Computed values

Task: estimate the HISS result for H-decorated O vacancy near the interface of amorphous Al2O3 on amorphous InGaZnO4 (2.4 Å into the amorphous InGaZnO4 from interface 1) (remark: one site in one model; a nearby site is lower; a lower state of another sort isn't counted; a lower structure may be missing; the passivant doesn't stay bonded at the defect; includes a wider rearrangement of the stack; not checked against measurements).
Answer: binding energy with respect to atomic H (positive = exothermic binding) at EF = EV of amorphous InGaZnO4 6.89 eV and energy released on binding a free H atom, with the Fermi level at mid-gap of amorphous InGaZnO4 5.12 eV

Q: What does HSE06 give for near-interface Al_In after H addition in a stack of amorphous Al2O3 on (001)-oriented bixbyite In2O3 (1.1 Å into the bixbyite In2O3 from interface 1) (remark: one site in one model; not checked against measurements)?
A: The binding energy Eb referenced to an isolated H atom, positive for a bound state, with the defect charge unchanged at +1 is 5.32 eV, the binding energy relative to an isolated H atom (positive when bound) with the Fermi level at the valence band maximum of bixbyite In2O3 is 4.55 eV, the E_bind(H) (isolated-atom reference, exothermic positive, EF at midgap of bixbyite In2O3) is 4.81 eV and the H binding energy Eb (free-atom reference, positive if bound, EF at the bixbyite In2O3 CBM) is 3.51 eV.

Task: estimate the r²SCAN result for Sn on Ga's site with added H near the interface of amorphous SiO2 on amorphous InGaZnO4 (model 2) (3.9 Å into the amorphous InGaZnO4 from interface 1) (remark: one site in one model; not checked against measurements).
Answer: binding energy with respect to atomic H (positive = exothermic binding) at EF = EV of amorphous InGaZnO4 4.40 eV, energy released on binding a free H atom, with the Fermi level at mid-gap of amorphous InGaZnO4 3.65 eV and H binding energy with EF at the conduction band edge of a-InGaZnO4 (free-atom reference, positive = bound) 2.89 eV